* Pm-3m MgPd(110) on Fd-3m Gd2Sn2O7(110): r2SCAN+rVV10 with HSE06 band edges (remark: this method failed a lab check: a barrier's change between two metals on one substrate; 4f levels left out) n-SBH 0.934 eV, p-SBH 3.62 eV
* P63/mmc Mo2GaC(0001) on Pmc21 InGaN2(100) [wurtzite (11-20)]: r2SCAN+rVV10 (remark: this method failed a lab check: work of separation) work of interfacial separation 3.39 J/m^2
* film of CuAl(11-2) on La2Zr2O7(110): r2SCAN+rVV10 (remark: this method failed a lab check: work of separation) work of interfacial separation 0.987 J/m^2
* film of Sb2Te(0001) on LiO(10-10): r2SCAN+rVV10 shortest nearest-neighbor distance across the interface 3.02 Å, interfacial dipole energy 0.723 eV
* film of Sb2Te(0001) on Nb3Si(100): r2SCAN+rVV10 work of interfacial separation 2.18 J/m^2, shortest nearest-neighbor distance across the interface 2.71 Å, contact potential difference Φ(Sb2Te) − Φ(Nb3Si) 0.652 eV
* WB(112)/BaAl2Te4(100) stack: r2SCAN+rVV10 with HSE06 band edges (remark: this method failed a lab check: a barrier's change between two metals on one substrate) n-SBH 0.857 eV, p-SBH 1.15 eV
* monolayer GeSe stacked on monolayer GaTe: r2SCAN+rVV10 with HSE06 band edges (remark: this method failed a lab check: barrier for holes) valence band offset Ev(GaTe) − Ev(GeSe) -0.692 eV
* P4/nmm LaOCl(001) on Pm-3m SrTiO3(100): r2SCAN+rVV10 work of interfacial separation 0.583 J/m^2, shortest nearest-neighbor distance across the interface 2.69 Å, interfacial dipole energy -0.675 eV
* Hf5Al3N(10-10)/BeTe(110) stack: r2SCAN+rVV10 with HSE06 band edges (remark: this method failed a lab check: a barrier's change between two metals on one substrate) n-SBH 1.49 eV, p-SBH 0.896 eV
* film of Ag(111) on KLaO2(0001): r2SCAN+rVV10 shortest nearest-neighbor distance across the interface 3.44 Å, interfacial dipole energy 2.82 eV
* film of Si(110) on GaAs(110): r2SCAN+rVV10 work of interfacial separation 2.40 J/m^2, shortest nearest-neighbor distance across the interface 2.39 Å, interfacial dipole energy 0.273 eV
* film of trigonal Si3N4(10-10) on Sb2S3(100): r2SCAN+rVV10 work of interfacial separation 1.10 J/m^2, shortest nearest-neighbor distance across the interface 2.04 Å, interfacial dipole energy 0.396 eV
* P42/mnm RuO2(100) on Pa-3 SrN2O6(110): r2SCAN+rVV10 shortest nearest-neighbor distance across the interface 2.13 Å, interfacial dipole energy 0.571 eV
* film of HoRh(110) on Ga4GeO8(201): r2SCAN+rVV10 (remark: this method failed a lab check: work of separation) work of interfacial separation 2.57 J/m^2
* film of Ba3SnO(100) on Ba2HfS4(001): r2SCAN+rVV10 shortest nearest-neighbor distance across the interface 3.09 Å, interfacial dipole energy 0.309 eV
* Mo in Cu at 650 K: r²SCAN GB segregation free energy -0.439 eV, segregation energy at the most favorable site -0.563 eV, ΔV per solute atom 5.63 Å^3
* GaNbF6 in R-3, (01-12) surface: r²SCAN specific surface energy 0.03 J/m^2
* KLaO2(10-14)/Cu2ZnSnS4(001) heterojunction: r2SCAN+rVV10 with HSE06 band edges valence band offset Ev(KLaO2) − Ev(Cu2ZnSnS4) -1.81 eV, conduction band offset Ec(KLaO2) − Ec(Cu2ZnSnS4) 1.99 eV
* film of FeSi2(110) on Mg3Nb6O11(10-10): r2SCAN+rVV10 work of interfacial separation 2.33 J/m^2, shortest nearest-neighbor distance across the interface 1.74 Å, interfacial dipole energy 1.17 eV
* Ca3PN(110)/CuInSe2(110) heterojunction: r2SCAN+rVV10 with HSE06 band edges valence band offset Ev(Ca3PN) − Ev(CuInSe2) 0.394 eV, conduction band offset Ec(Ca3PN) − Ec(CuInSe2) 1.27 eV
* CdSe/Zn0.5625Cd0.4375Te grown on ZnTe(001): HSE06 + spin-orbit coupling conduction band offset Ec(Zn0.5625Cd0.4375Te) − Ec(CdSe) 1.06 eV, valence band offset Ev(CdSe) − Ev(Zn0.5625Cd0.4375Te) -0.884 eV, calculated bandgap of CdSe 1.38 eV, calculated bandgap of Zn0.5625Cd0.4375Te 1.56 eV
* film of cubic CdS(100) on PbS(100): r2SCAN+rVV10 work of interfacial separation 0.635 J/m^2, shortest nearest-neighbor distance across the interface 2.62 Å, interfacial dipole energy 0.356 eV
* VN(100)/ZrOS(100) stack: r2SCAN+rVV10 with HSE06 band edges (remark: this method failed a lab check: a barrier's change between two metals on one substrate) n-SBH 1.38 eV, p-SBH 2.11 eV
* Ge/Al0.4375Ga0.5625As grown on GaAs(110): HSE06 + spin-orbit coupling valence band offset Ev(Ge) − Ev(Al0.4375Ga0.5625As) 0.876 eV, calculated bandgap of Ge 0.711 eV, calculated bandgap of Al0.4375Ga0.5625As 1.92 eV
* I4/mmm Pt2Si(101) on P63/mmc Mg(10-10): r2SCAN+rVV10 work of interfacial separation 2.59 J/m^2, shortest nearest-neighbor distance across the interface 2.54 Å, contact potential difference Φ(Pt2Si) − Φ(Mg) 1.39 eV
* Cs2Se3(010)/GaAs(100) heterojunction: r2SCAN+rVV10 with HSE06 band edges valence band offset Ev(Cs2Se3) − Ev(GaAs) -0.838 eV, conduction band offset Ec(Cs2Se3) − Ec(GaAs) -0.506 eV
* Mg0.25Zn0.75O/ZnO grown on Mg0.3125Zn0.6875O(0001): HSE06 + spin-orbit coupling conduction band offset Ec(ZnO) − Ec(Mg0.25Zn0.75O) -0.362 eV, calculated bandgap of Mg0.25Zn0.75O 3.04 eV, calculated bandgap of ZnO 2.47 eV
* Fe5CoGa2 in R3m: r²SCAN formation enthalpy -0.10 eV per atom
* TiN(001) on HfSiO4(101) (zircon structure): r2SCAN+rVV10 (remark: this method failed a lab check: a work of adhesion's change between two substrates) work of separation (WoS) 1.26 J/m^2, interfacial work of adhesion (bounded above by 2γ of the metal) 1.26 J/m^2, Young–Dupré contact angle 107 deg
* film of Cd2GeAs4(100) on hexagonal ZnS(10-10) [4H polytype]: r2SCAN+rVV10 work of interfacial separation 0.999 J/m^2, shortest nearest-neighbor distance across the interface 2.44 Å, interfacial dipole energy -0.324 eV
* I4/mmm TaNi2(110) on F-43m AlP(110): r2SCAN+rVV10 with HSE06 band edges (remark: this method failed a lab check: a barrier's change between two metals on one substrate) n-SBH 0.694 eV, p-SBH 1.57 eV
* Fd-3m La2Hf2O7(110) on P-421m BaSe3(001), fit 2: r2SCAN+rVV10 with HSE06 band edges valence band offset Ev(La2Hf2O7) − Ev(BaSe3) -0.936 eV, conduction band offset Ec(La2Hf2O7) − Ec(BaSe3) 3.11 eV